gas-phase dissociative ionization e⁻ + NbCl5(NHMe2) → NbCl5 + HNMe2⁺ + 2 e⁻ by ωB97M-V//ωB97X-D3(BJ) (remark: not checked against measurements) -> 0 K thermochemical limit for the reaction 9.42 eV
gas-phase dissociative ionization e⁻ + SbH2(NEt2) → SbH2 + NEt2⁺ (rearranged) + 2 e⁻ by PBE0-D3(BJ)//ωB97X-D3(BJ) (remark: not checked against measurements) -> 0 K thermochemical limit for the reaction 7.05 eV
gas-phase dissociative electron attachment e⁻ + SbH2(OSiMe3) → SbH(OSiMe3)⁻ + H by CCSD(T)//ωB97X-D3(BJ) (remark: not checked against measurements) -> 0 K thermochemical limit for the reaction 1.32 eV
gas-phase dissociative electron attachment e⁻ + MoCl5(thf) → MoCl4(thf)⁻ + Cl, thf: tetrahydrofuran by ωB97M-V//ωB97X-D3(BJ) (remark: not checked against measurements; far from the other functionals) -> 0 K thermochemical limit for the reaction -1.14 eV
Cr(C<sub>6</sub>H<sub>6</sub>)(CO)⁻ + CO channel of dissociative attachment to Cr(C<sub>6</sub>H<sub>6</sub>)(CO)<sub>2</sub> in the gas phase by ωB97M-V//ωB97X-D3(BJ) (remark: not checked against measurements; a ground state's spin is unsure; spin-contaminated) -> 0 K thermochemical limit for the reaction 1.13 eV
the gas-phase dissociative ionization e⁻ + MgCl(NEtMe) → MgCl⁺ + NEtMe + 2 e⁻ by B2GP-PLYP-D3(BJ)//ωB97X-D3(BJ) (remark: not checked against measurements) -> 0 K thermochemical limit for the reaction 10.66 eV
gas-phase dissociative electron attachment e⁻ + Ti(NMe2)3(OSiH3) → Ti(NMe2)2(OSiH3)⁻ + NMe2 by ωB97M-V//ωB97X-D3(BJ) (remark: not checked against measurements; a ground state's spin is unsure) -> 0 K thermochemical limit for the reaction 2.94 eV
gas-phase ion-pair formation e⁻ + MgCp(NHtBu) → Mg(NHtBu)⁺ (rearranged) + Cp⁻ + e⁻ by PBE0-D3(BJ)//ωB97X-D3(BJ) (remark: not checked against measurements) -> 0 K thermochemical limit for the reaction 8.41 eV
gas-phase dissociative electron attachment e⁻ + MgCl(NHtBu) → Mg(NHtBu) + Cl⁻ by CCSD(T)//ωB97X-D3(BJ) (remark: not checked against measurements) -> 0 K thermochemical limit for the reaction 1.37 eV
the gas-phase dissociative ionization e⁻ + V(SiMe3)Cl3 → VCl3 + SiMe3⁺ + 2 e⁻ by ωB97M-V//ωB97X-D3(BJ) (remark: not checked against measurements) -> 0 K thermochemical limit for the reaction 7.78 eV
gas-phase dissociative ionization e⁻ + WCl5(NEt2) → WCl5 + NEt2⁺ (rearranged) + 2 e⁻ by PBE0-D3(BJ)//ωB97X-D3(BJ) (remark: not checked against measurements) -> 0 K thermochemical limit for the reaction 7.25 eV
the gas-phase ion-pair formation e⁻ + SnCl3(NHMe) → SnCl2(NHMe)⁺ + Cl⁻ + e⁻ by CCSD(T)//ωB97X-D3(BJ) (remark: not checked against measurements) -> 0 K thermochemical limit for the reaction 7.88 eV